DFT results

TASK gives the (11-20) surface of RbScTe2 in R-3m (10.6 Å film) an ionization energy of 4.1 eV.
HSE predicts that the (11-20) surface of CsScMnBr6 in P312 (10.2 Å film) has an ionization energy of 7.0 eV.
HSEsol gives a two-dimensional crystal of Bi2Sb4SeTe8 in Cm (1 ML) (remark: doubtful) an ionization energy of 5.4 eV.
DFT-LDA predicts that a (11-20) slab of Sc4C2SSe in P-6m2 (film thickness 5.2 Å) has an ionization energy of 4.4 eV.